First-principles data

Within PET-OMat-S (machine-learned potential), Hf6O (P-31c) (+2% biaxial strain in the (0001) plane, other dimensions held) is found to have a strain energy of 12.98 meV atom⁻¹ and an average in-plane stress (σxx + σyy)/2 (tensile > 0) of 5.035 GPa.